Calculated properties

| Formula | System | Theory | Remark | Result |
|---|---|---|---|---|
| amorphous Si3N4, surface groups: 4.3 NH2/nm² + 4.3 NH/nm² | reaction N-H* + MoCl5 → N-MoCl4* + HCl at a full inhibitor layer of benzenethiol (bound by PhSH + NH2* → C6H5S* + NH3; 3.4 per nm²), less one molecule per cell,, at a gas pressure of 10 Pa, in a 1.16 nm² simulation cell | transition-state theory on r²SCAN+rVV10 | not checked against measurements; from a constrained structure, not a true saddle; its edge-sharing tetrahedra may be unusually reactive; one patch of a glass that a learned potential made; the slab has a lower form; with estimated vibrations | log10 of net reaction events per site per second at 250 °C, disregarding competing reactions 4.1; log10 of net reaction events per site per second at 400 °C, disregarding competing reactions 3.5; log10 of net reaction events per site per second at 550 °C, disregarding competing reactions 2.6 |
| a-HfO2 with an OH site density of 6.7 sites/nm² | reaction HfI4 → HfI3* + I*, at a gas pressure of 10 Pa, in a 1.19 nm² simulation cell | transition-state theory on r²SCAN+rVV10 | this method missed its lab check on sticking probabilities; one patch of a glass that a learned potential made; the product can fall back, so it assumes a further step that takes 1 s | log10 of net reaction events per site per second at 150 °C, disregarding competing reactions -5.0; log10 of net reaction events per site per second at 250 °C, disregarding competing reactions -4.1; log10 of net reaction events per site per second at 350 °C, disregarding competing reactions -3.5; log10 of net reaction events per site per second at 450 °C, disregarding competing reactions -3.1 |
| amorphous SiO2 with 4.1 OH per nm² | reaction WF6 → WF5* + F* at a full inhibitor layer of acetic acid (bound by AcOH + OH* → C2H3O2* + H2O; 3.4 per nm²), 1.45 nm² cell, gas at 10 Pa | transition-state theory on ωB97M-V//r²SCAN+rVV10 | not checked against measurements; one patch of a glass that a learned potential made; other bonds change too; the product can fall back, so it assumes a further step that takes 1 s; the slab has a lower form; with estimated vibrations | log10 of net reaction events per site per second at 250 °C, disregarding competing reactions -12.4; log10 of net reaction events per site per second at 400 °C, disregarding competing reactions -12.8; log10 of net reaction events per site per second at 550 °C, disregarding competing reactions -13.1 |
| a-Al2O3 with an OH site density of 7.2 sites/nm² | reaction O-H* + HfCp2Me2 → O-Hf(C5H5)2Me* + CH4 (HfCp2Me2 = bis(cyclopentadienyl)dimethylhafnium), at a gas pressure of 10 Pa, in a 1.11 nm² simulation cell | transition-state theory on optB88-vdW//r²SCAN+rVV10 | r2SCAN+rVV10 missed its lab check on sticking probabilities; includes a surface proton's move; one patch of a glass that a learned potential made; the slab has a lower form | log10 of net reaction events per site per second at 150 °C, disregarding competing reactions 4.1; log10 of net reaction events per site per second at 250 °C, disregarding competing reactions 4.1; log10 of net reaction events per site per second at 350 °C, disregarding competing reactions 3.7; log10 of net reaction events per site per second at 450 °C, disregarding competing reactions 3.1 |
| bare (110) face of tungsten | reaction [C2H6N]* + Hf(MeCp)2Me(OMe) → Me* + [C2H6N]Hf(MeCp)2(OMe) (Hf(MeCp)2Me(OMe) = methoxo(methyl)bis(methylcyclopentadienyl)hafnium) at a full inhibitor layer of bis(dimethylamino)dimethylsilane (bound by SiMe2(NMe2)2 → SiC4H12N* + C2H6N*; 1.3 per nm²), at a gas pressure of 10 Pa, in a 1.48 nm² simulation cell | transition-state theory on optB88-vdW//r²SCAN+rVV10 | not checked against measurements; from a constrained structure, not a true saddle; the final products' energy is unknown; with estimated vibrations | log10 of net reaction events per site per second at 150 °C, disregarding competing reactions -23.3; log10 of net reaction events per site per second at 250 °C, disregarding competing reactions -19.9; log10 of net reaction events per site per second at 350 °C, disregarding competing reactions -17.5 |
| bare (0001) face of ruthenium | reaction [C6H17N2Si]* + Ru(EtCp)(NC4H4) → EtCp* + [C6H17N2Si]Ru(NC4H4)* (Ru(EtCp)(NC4H4) = (ethylcyclopentadienyl)(pyrrolyl)ruthenium) at a full inhibitor layer of bis(dimethylamino)dimethylsilane (bound by SiMe2(NMe2)2 → SiC6H17N2* + ½ H2; 1.9 per nm²), at a gas pressure of 10 Pa, in a 1.57 nm² simulation cell | transition-state theory on rev-vdW-DF2//r²SCAN+rVV10 | not checked against measurements; from a constrained structure, not a true saddle; the final products' energy is unknown; with estimated vibrations | log10 of net reaction events per site per second at 150 °C, disregarding competing reactions -44.0; log10 of net reaction events per site per second at 250 °C, disregarding competing reactions -35.9; log10 of net reaction events per site per second at 350 °C, disregarding competing reactions -30.3 |
| bare (110) face of molybdenum | reaction MoCl5 → MoCl4* + Cl* at a full inhibitor layer of 3-hexyne (bound by hexyne → C6H9* + ½ H2; 3.3 per nm²), at a gas pressure of 10 Pa, in a 1.54 nm² simulation cell | transition-state theory on rev-vdW-DF2//r²SCAN+rVV10 | not checked against measurements; a product has no bond to the surface, and might desorb; each molecule is taken to wait as the bound ion; from a constrained structure, not a true saddle; the adsorbed precursor is ionized, so this holds only at about one per cell; the product can fall back, so it assumes a further step that takes 1 s; the top may be a constrained point on the way into the layer; with estimated vibrations | log10 of net reaction events per site per second at 250 °C, disregarding competing reactions 1.2; log10 of net reaction events per site per second at 400 °C, disregarding competing reactions -2.3; log10 of net reaction events per site per second at 550 °C, disregarding competing reactions -4.4 |